Compound & Space group & System & Method & Bader charge of P (ground state) [e] & Change in the Bader charge of P (from the perfect crystal) [e] \\
\hline
zinc-blende InP & F-43m & P on In's site next to interstitial H, charge +1, atom: P with 1 H at 1.43 Å, 3 In at 2.56 Å and 1 P at 3.25 Å, 1.4 Å from the defect & r²SCAN & -0.09 & 0.73 \\